VWPt₁₄ (P4/mmm) | r2SCAN meta-GGA | nearest neighbours (Pt–Pt) 2.73 Å | nearest neighbours (V–Pt) 2.73 Å | nearest neighbours (W–Pt) 2.73 Å
Mg₂Ag₉In (P4/mmm) | r2SCAN meta-GGA | nearest neighbours (Ag–Ag) 2.90 Å | nearest neighbours (Mg–Ag) 2.91 Å | nearest neighbours (Ag–In) 2.93 Å
Zn₂Sb (C2/m) | r2SCAN meta-GGA | nearest neighbours (Zn–Zn) 2.52 Å | nearest neighbours (Zn–Sb) 2.75 Å
LaAu₄Ga (Cmcm) | r2SCAN meta-GGA | nearest neighbours (Au–Ga) 2.57 Å | nearest neighbours (Au–Au) 2.76 Å | nearest neighbours (La–Au) 3.07 Å
ScHfRhGa (P4mm) | r2SCAN meta-GGA | nearest neighbours (Hf–Rh) 2.76 Å | nearest neighbours (Sc–Rh) 2.87 Å | nearest neighbours (Hf–Ga) 2.88 Å
Zn₂GaSiAs₄ (I-42m) | r2SCAN meta-GGA | nearest neighbours (Si–As) 2.37 Å | nearest neighbours (Zn–As) 2.44 Å | nearest neighbours (Ga–As) 2.45 Å
Hf₂VRu₅B₂ (P4/mbm) | r2SCAN meta-GGA | nearest neighbours (Ru–B) 2.21 Å | nearest neighbours (V–Ru) 2.58 Å | nearest neighbours (Hf–B) 2.64 Å
Ti2Fe21B6 (Fm-3m) | r2SCAN meta-GGA | nearest neighbours (Fe–B) 2.12 Å | nearest neighbours (Fe–Fe) 2.36 Å | nearest neighbours (Ti–Fe) 2.49 Å
SrLa2Ta2N6 (I4/mmm) | r2SCAN meta-GGA | nearest neighbours (Ta–N) 1.91 Å | nearest neighbours (La–N) 2.50 Å | nearest neighbours (Sr–N) 2.74 Å
C10H12N2O3S (P-1) | r2SCAN+rVV10 | nearest neighbours (H–N) 1.02 Å | nearest neighbours (C–H) 1.08 Å | nearest neighbours (O–N) 1.23 Å | nearest neighbours (C–O) 1.31 Å | nearest neighbours (C–N) 1.35 Å | nearest neighbours (C–S) 1.67 Å
RhPt₆Cu (C2/m) | r2SCAN meta-GGA | nearest neighbours (Pt–Cu) 2.72 Å | nearest neighbours (Pt–Pt) 2.72 Å | nearest neighbours (Rh–Pt) 2.76 Å
AgFeCr4Se8 (F-43m) | r2SCAN meta-GGA | nearest neighbours (Fe–Se) 2.43 Å | nearest neighbours (Cr–Se) 2.49 Å | nearest neighbours (Ag–Se) 2.55 Å